Task: estimate the r2SCAN+rVV10 result for the reaction La-O-H* + SiCl4 → La-O-SiCl3* + HCl (next cycle's ligand exchange; following O-H* + LaCp3 → O-La(C5H5)2* + CpH and then O-La(C5H5)2* + H2O → O-La(C5H5)(OH)* + CpH and then O-La(C5H5)(OH)* + H2O → O-La(OH)2* + CpH; the grafted La is bonded to two O and two OH of the surface) on (101) face of α-cristobalite (SiO<sub>2</sub>) bearing 4.9 single silanols (≡Si–OH) per square nanometre (1.63 nm² cell) (remark: the starting surface has a lower form).
Answer: highest occupied level of the slab (before the step, relative to vacuum) -7.07 eV, lowest unoccupied level of the slab (before the step, relative to vacuum) -1.37 eV, highest occupied level of the slab (after the step, with any gaseous product gone, relative to vacuum) -7.48 eV and lowest unoccupied level of the slab (after the step, with any gaseous product gone, relative to vacuum) -1.75 eV

Task: estimate the r2SCAN+rVV10 result for the reaction O-H* + Si2Cl6 → O-Si(SiCl3)Cl2* + HCl (first ligand exchange; SiCl3 = trichlorosilyl) on amorphous HfO<sub>2</sub> with 6.7 × 10¹⁴ OH groups/cm² (1.19 nm² cell) (remark: one patch of a glass that a learned potential made).
Answer: highest occupied level of the slab (before the step, relative to vacuum) -5.68 eV and lowest unoccupied level of the slab (before the step, relative to vacuum) -1.43 eV

Task: estimate the r2SCAN+rVV10 result for the etch step (*Ge)2(*GeH)GeH + F2(g) → (*Ge)2(*GeH)GeF + HF(g) (F2 replacing H) on H-terminated Ge(100)-(2×1) (one H per dimer atom) (1.28 nm² cell) (remark: its k-points omit Γ, so the gap may be too wide).
Answer: highest occupied level of the slab (before the step, relative to vacuum) -4.92 eV, lowest unoccupied level of the slab (before the step, relative to vacuum) -3.54 eV, highest occupied level of the slab (after the step, with any gaseous product gone, relative to vacuum) -5.22 eV and lowest unoccupied level of the slab (after the step, with any gaseous product gone, relative to vacuum) -3.83 eV

Q: What does r2SCAN+rVV10 give for the etch step (*Si)2(*SiCl)GeCl + HCl(g) → (*Si)(*SiCl)GeCl2 + *SiH (HCl breaking the Ge-Si back bond) on Si<sub>0.5</sub>Ge<sub>0.5</sub>(100)(2×1) with two Cl per dimer (one on each atom) (at the Ge that starts bonded to Cl at 2.16, Si at 2.40, Si at 2.41 and Si at 2.46 Å, whose 2.41 Å bond breaks, 1.22 nm² cell) (remark: its k-points omit Γ, so the gap may be too wide; one random arrangement of the alloy)?
A: The highest occupied level of the slab (before the step, relative to vacuum) is -6.30 eV and the lowest unoccupied level of the slab (before the step, relative to vacuum) is -4.82 eV.

Q: What does r2SCAN+rVV10 give for the reaction B-N-H* + BCl3 → B-N-BCl2* + HCl (next cycle's ligand exchange; following N-H* + BCl3 → N-BCl2* + HCl and then N-BCl2* + NH3 → N-BCl(NH2)* + HCl and then N-BCl(NH2)* + NH3 → N-B(NH2)2* + HCl; the grafted B is bonded to one NH of the surface) on β-phase Si<sub>3</sub>N<sub>4</sub>(0001) at coverages of 6.0 NH<sub>2</sub> nm⁻² and 6.0 NH nm⁻² (1.50 nm² cell)?
A: The highest occupied level of the slab (before the step, relative to vacuum) is -4.30 eV, the lowest unoccupied level of the slab (before the step, relative to vacuum) is -0.56 eV, the highest occupied level of the slab (after the step, with any gaseous product gone, relative to vacuum) is -4.91 eV and the lowest unoccupied level of the slab (after the step, with any gaseous product gone, relative to vacuum) is -0.98 eV.